Computed values

We ran HISS on interstitial H near the a-HfO₂/a-In₂O₃ interface (d = 6.8 Å from interface 2 into a-In₂O₃, bonding: 1 O (q = +1), 2 In (q = -1)) (remark: one site in one model; one charge is only metastable; not converged with the cell's size; the same calculation in HSE06 missed its lab check) and found that its thermodynamic charge-state transition energy (+1/0) measured from the valence band top of amorphous In₂O₃ is 6.49 eV.